With PBE, we obtain for FeNbS4 [Cmmm] a total magnetic moment per atom of 0.00 μB/atom.